Calculations on InGaAl4P6 [#8] with WC (remark: doubtful: it includes the strain energy of another functional's geometry) yield an enthalpy of mixing ΔH_mix from the Imm2 end members GaAl2P3 and InAl2P3 of 2.825 meV/atom.